Computed values

monoclinic intermetallic Fe₂CoMn₃ (space group P2/m), ε_biax = -1% in the (010) plane by HSE06 -> mean density of states in a window of roughly ±0.4 eV centred on E_F 0.317 states/eV per atom, max. atomic spin moment m_s 3.467 Bohr magnetons
FeIr4 (space group C2/m), -1% biaxial strain in the (001) plane by GGA-PBEsol -> mean density of states in a window of roughly ±0.4 eV centred on E_F 0.959 states/eV per atom, max. atomic spin moment m_s 2.296 Bohr magnetons, E(ε) − E(0) 5.517 meV/atom, average in-plane stress (σ_xx + σ_yy)/2 (tensile > 0) -6.681 GPa
rhombohedral Fe₆C₃N₂ (space group R3̄m) by r²SCAN -> mean density of states in a window of roughly ±0.4 eV centred on E_F 0.827 states/eV per atom
tetragonal intermetallic Pt₂PdFe₉ (space group P4/mmm), -1% uniaxial strain parallel to [001] by GGA-PBEsol -> mean density of states in a window of roughly ±0.4 eV centred on E_F 1.186 states/eV per atom, spin polarization near E_F -38.04 %, max. atomic spin moment m_s 2.655 Bohr magnetons
Zr4NO (space group I41md) by r²SCAN -> mean density of states in a window of roughly ±0.4 eV centred on E_F 0.450 states/eV per atom
orthorhombic SnPtS₂Te₂ (space group Imm2), +1% uniaxial strain parallel to [010] by r²SCAN -> mean density of states in a window of roughly ±0.4 eV centred on E_F 0.183 states/eV per atom, E(ε) − E(0) 0.417 meV/atom, uniaxial stress (tension positive) 0.482 GPa
tetragonal molybdenum silicide (Mo₂Si₃) (space group P4̄c2) by GGA-PBEsol -> mean density of states in a window of roughly ±0.4 eV centred on E_F 0.560 states/eV per atom
monoclinic Ag₂GeS₃ (space group Cm) by GGA-PBEsol -> mean density of states in a window of roughly ±0.4 eV centred on E_F 0.400 states/eV per atom, relative energy vs. Imm2 ordering 99.73 meV/atom
TiRuSi (space group Pnma), +1% uniaxial strain along [010] by GGA-PBEsol (remark: doubtful: the average over energy may be far from the value at the Fermi level itself, and can even change the other way) -> mean density of states in a window of roughly ±0.4 eV centred on E_F 0.578 states/eV per atom
Ti6Co5Ir (space group Immm), -1% uniaxial strain along [010] by HSE06 -> mean density of states in a window of roughly ±0.4 eV centred on E_F 0.383 states/eV per atom, spin polarization near E_F 57.84 %, max. atomic spin moment m_s 1.804 Bohr magnetons, E(ε) − E(0) 0.964 meV/atom, uniaxial stress (tension positive) -2.298 GPa
monoclinic MoSn₃S₅Se₃ (space group Cm) by r²SCAN -> mean density of states in a window of roughly ±0.4 eV centred on E_F 0.448 states/eV per atom
Fe2Rh5Pd (space group I4/mmm) by BEEF-vdW -> mean density of states in a window of roughly ±0.4 eV centred on E_F 1.218 states/eV per atom, max. atomic spin moment m_s 3.047 Bohr magnetons
rhombohedral indium gold aluminum nitride (In₅AuAlN₇) (space group R3m), lattice fixed to that of In₅GaAlN₇ by GGA-PBEsol -> mean density of states in a window of roughly ±0.4 eV centred on E_F 0.190 states/eV per atom
Cu4ZnCdO8 (space group F-43m) by v2-sregTM -> mean density of states in a window of roughly ±0.4 eV centred on E_F 0.313 states/eV per atom, spin polarization near E_F 59.16 %, max. atomic spin moment m_s 0.940 Bohr magnetons
C14 TaCo₂ by TPSS -> mean density of states in a window of roughly ±0.4 eV centred on E_F 1.402 states/eV per atom
orthorhombic zirconium ruthenium silicide (ZrRuSi) (space group Pnma), +2.4% uniaxial strain parallel to [001] by r²SCAN -> mean density of states in a window of roughly ±0.4 eV centred on E_F 0.464 states/eV per atom, E(ε) − E(0) 4.099 meV/atom, uniaxial stress (tension positive) 3.463 GPa
tetragonal intermetallic TiRhCoIn (space group I4̄m2) by r²SCAN -> mean density of states in a window of roughly ±0.4 eV centred on E_F 0.357 states/eV per atom, max. atomic spin moment m_s 1.483 Bohr magnetons
rhombohedral ordered Pd₄Ga₃Sn₀.₅Ge₀.₅ (space group R3), ε_biax = +1% in the (0001) plane by BEEF-vdW -> mean density of states in a window of roughly ±0.4 eV centred on E_F 0.242 states/eV per atom, E(ε) − E(0) 1.723 meV/atom, average in-plane stress (σ_xx + σ_yy)/2 (tensile > 0) 1.647 GPa
CoRuCu10 (space group Cm), Imm2 order by HSEsol -> mean density of states in a window of roughly ±0.4 eV centred on E_F 0.309 states/eV per atom, spin polarization near E_F 4.41 %, max. atomic spin moment m_s 2.176 Bohr magnetons
monoclinic intermetallic FePt₃Ni₈ (space group P2/m) by GGA-PBEsol -> mean density of states in a window of roughly ±0.4 eV centred on E_F 1.324 states/eV per atom, spin polarization near E_F -45.09 %, max. atomic spin moment m_s 2.880 Bohr magnetons
tetragonal calcium copper phosphide (Ca₂Cu₆P₅) (space group I4/mmm), ε_biax = -2.4% in the (001) plane, all other strains zero by optB88-vdW -> mean density of states in a window of roughly ±0.4 eV centred on E_F 0.196 states/eV per atom
orthorhombic ordered Ca₄Mg₂.₅Zn₀.₅ (space group Cmmm) by GGA-PBEsol -> mean density of states in a window of roughly ±0.4 eV centred on E_F 0.804 states/eV per atom
tetragonal titanium rhodium zinc germanide (TiRh₄Zn₂Ge) (space group P4/mmm), ordering with P4/mmm symmetry, 100% of pairs unlike by GGA-PBEsol -> mean density of states in a window of roughly ±0.4 eV centred on E_F 0.338 states/eV per atom
HfAl12 (space group Fm-3m) by HSE06 -> mean density of states in a window of roughly ±0.4 eV centred on E_F 0.317 states/eV per atom
monoclinic cobalt palladium zirconium silicide (CoPdZrSi₂) (space group C2) by GAM -> mean density of states in a window of roughly ±0.4 eV centred on E_F 0.625 states/eV per atom
tetragonal intermetallic MnPb₂ (space group I4/mcm) by r²SCAN (remark: not the ground state) -> mean density of states in a window of roughly ±0.4 eV centred on E_F 0.585 states/eV per atom, spin polarization near E_F -33.32 %, max. atomic spin moment m_s 4.220 Bohr magnetons
Cu3SbS4 (space group P-43m), P-43m order by GGA-PBEsol -> mean density of states in a window of roughly ±0.4 eV centred on E_F 0.354 states/eV per atom
triclinic C₁₂H₁₆Cl₂AuN₄O₂ (space group P1̄), ε_biax = +1.6% in the (001) plane by GAM (remark: doubtful: the average over energy may be far from the value at the Fermi level itself, and can even change the other way) -> mean density of states in a window of roughly ±0.4 eV centred on E_F 0.074 states/eV per atom
triclinic intermetallic Co₂PdPtNi₅ (space group P1̄), ordering with P1̄ symmetry, 100% of pairs unlike by HSEsol (remark: doubtful: the cells may be in different spin or electronic states, so their differences needn't come from the stated change) -> mean density of states in a window of roughly ±0.4 eV centred on E_F 0.306 states/eV per atom, spin polarization near E_F -35.62 %, max. atomic spin moment m_s 2.232 Bohr magnetons
monoclinic tin lead germanide (SnPbGe₂) (space group Cc) by r²SCAN -> mean density of states in a window of roughly ±0.4 eV centred on E_F 0.097 states/eV per atom, relative energy vs. Pmc21 ordering 1.758 meV/atom
trigonal tin sulfide (Sn₅S₇) (space group P3̄m1), ε_biax = +1.6% in the (0001) plane by LDA -> mean density of states in a window of roughly ±0.4 eV centred on E_F 0.367 states/eV per atom, average in-plane stress (σ_xx + σ_yy)/2 (tensile > 0) 1.081 GPa
orthorhombic intermetallic Ir₆Zn₃Al₂Ga (space group Cmmm) by GAM -> mean density of states in a window of roughly ±0.4 eV centred on E_F 0.306 states/eV per atom